ωB97M-V//ωB97X-D3(BJ) run on gas-phase ion-pair formation e⁻ + Ta(OEt) → Ta⁺ + OEt⁻ + e⁻ (remark: not checked against measurements; an atom's spin-orbit lowering may be too small) finished: 0 K thermochemical threshold energy = 10.38 eV
PBE0-D3(BJ) run on gaseous NbF4(NiPr2) finished: μ = 5.24 D, ε_HOMO = -7.81 eV, calculated energy difference between the LUMO and the HOMO = 5.57 eV, zero-point energy (ZPE) = 536.7 kJ mol⁻¹, entropy at 298 K and standard pressure = 529 J/(mol K), harmonic wavenumber of the most intense infrared absorption = 687 cm-1
r2SCAN-D4//PBE0-D3(BJ) run on the gas-phase reaction Ge(NEt2)4 + H2S → Ge(NEt2)3(SH) + HNEt2 (remark: not checked against measurements) finished: enthalpy of reaction at 298 K = -47.4 kJ mol⁻¹
rev-vdW-DF2 run on N2H4 coadsorbed with acac on Rh(111) (acac preadsorbed at 1.3 nm⁻²), 1.57 nm² cell, acac: acetylacetonate (remark: this method missed its lab check on clean surfaces) finished: binding energy to the surface (negative if bound) = -1.79 eV